Calculated properties

crystal  case  theory  remark  ¹⁷O C_Q [MHz]
amorphous oxide of In and Ga in the atomic ratio 2:1  O atom (bonded to 2 In and 1 Ga at 1.88 to 2.13 Å), no defects, quench #6  HSE06 on r²SCAN geometries  such values missed their lab check; a learned potential made the glass  3.99